Simulation summary

With optB88-vdW, we obtain for a neutral missing O atom (site 4 of 4) in IrTi2WO8 (space group Cmm2) (calculated in a cell of 24 atoms) a density of states within about 0.4 eV of the Fermi level of 0.174 states/eV per atom.
Calculations on a neutral missing Ge atom (4-fold site) in AlZn4Ca2Ge3 (space group P-4m2) (calculated in a cell of 40 atoms) with vdW-DF-cx yield a density of states within about 0.4 eV of the Fermi level of 0.223 states/eV per atom.
With OFR2, we obtain for Sc2TeSe (space group R3m) a density of states within about 0.4 eV of the Fermi level of 0.471 states/eV per atom.
Calculations on Au4AgBa2Sb3 (space group P-4m2) with r2SCAN yield a density of states within about 0.4 eV of the Fermi level of 0.302 states/eV per atom.
Calculations on ReNb2TaS8 (space group Imm2) with r2SCAN+rVV10 yield a density of states within about 0.4 eV of the Fermi level of 0.379 states/eV per atom.
With LDA, we obtain for a neutral missing vanadium atom in V3P (space group Pm-3n) (calculated in a cell of 32 atoms) (remark: doubtful: the average over energy may be far from the value at the Fermi level itself, and can even change the other way) a density of states within about 0.4 eV of the Fermi level of 0.778 states/eV per atom.
With optB86b-vdW, we obtain for MoAl4 (space group Cm) a density of states within about 0.4 eV of the Fermi level of 0.370 states/eV per atom.
Calculations on a neutral missing Al atom (site 5 of 5) in Al5In3N7P (space group P3m1) (calculated in a cell of 48 atoms) with PBEsol yield a density of states within about 0.4 eV of the Fermi level of 0.086 states/eV per atom.
With OFR2, we obtain for a substitutional Ga impurity at the W site (site 2 of 3) in W3TaSe6Te2 (space group Pmm2) (substituted fraction x = 1/6) a density of states within about 0.4 eV of the Fermi level of 0.498 states/eV per atom.
With rVV10, we obtain for Bi substituting for Se (next to 2 Ti and 1 Zr) in ZrTiSe4 (space group P2/m) (1 in 16) a density of states within about 0.4 eV of the Fermi level of 0.433 states/eV per atom.
With PBEsol, we obtain for a neutral missing Zr atom in a sheet of TaZr2S6 (calculated in a cell of 27 atoms) (remark: doubtful) a density of states within about 0.4 eV of the Fermi level of 0.340 states/eV per atom.
Calculations on PtFe2Ni3 (space group P1) with r2SCAN yield a density of states within about 0.4 eV of the Fermi level of 0.755 states/eV per atom, a spin polarisation near the Fermi level of -61.73 % and a largest spin moment on one atom of 3.090 μB.
With r2SCAN, we obtain for Al2VHf (space group P4/mmm) a density of states within about 0.4 eV of the Fermi level of 0.669 states/eV per atom.
Calculations on the neutral Th self-interstitial in skutterudite Pt4ThGe12 (calculated in a cell of 34 atoms) with HSE06 yield a density of states within about 0.4 eV of the Fermi level of 0.298 states/eV per atom.
With BEEF-vdW, we obtain for Mg substituting for Ti in Ti2InN (space group P63/mmc) (1 in 16) a density of states within about 0.4 eV of the Fermi level of 0.530 states/eV per atom.
Calculations on a neutral Ni-on-Mg antisite defect (next to 3 Hf, 1 Mg and 12 Ni) in Ni8HfMg3 (space group Cm) (calculated in a cell of 36 atoms) with HSE06 yield a density of states within about 0.4 eV of the Fermi level of 0.562 states/eV per atom.
Calculations on B substituting for Se in a sheet of Pd2Te2SeS (1 in 4) with optPBE-vdW yield a density of states within about 0.4 eV of the Fermi level of 0.480 states/eV per atom.
With r2SCAN+SOC, we obtain for a neutral missing In atom (4-fold site) in In5MgSe8 (space group I-4m2) (calculated in a cell of 28 atoms) a density of states within about 0.4 eV of the Fermi level of 0.497 states/eV per atom.
Calculations on Sb substituting for Te (site 2 of 2) in NbWSe3Te (space group P3m1) (1 in 6) with r2SCAN yield a density of states within about 0.4 eV of the Fermi level of 0.535 states/eV per atom.
Calculations on a substitutional Ca impurity at the Ba site in ZnSr2Ba2 (space group I4/mmm) (dopant: Ca, 25%) with HSE06 yield a density of states within about 0.4 eV of the Fermi level of 0.922 states/eV per atom.
Calculations on NiZrB4 (space group Cmmm) with HSE06 yield a density of states within about 0.4 eV of the Fermi level of 0.222 states/eV per atom.
With HSE06, we obtain for GaY5Ge3 (space group Cm) a density of states within about 0.4 eV of the Fermi level of 0.548 states/eV per atom and an energy of mixing from Y5Ga4 and Y5Ge4 in the C2/m structure of -18.08 meV/atom.
Calculations on a substitutional Hg impurity at the In site (site 3 of 3) in Ga2In5Sb7 (space group F222) (substituted fraction x = 1/15) with LDA yield a density of states within about 0.4 eV of the Fermi level of 0.431 states/eV per atom.
Calculations on AlZn2Ba (space group R-3m) with PBEsol yield a density of states within about 0.4 eV of the Fermi level of 0.638 states/eV per atom.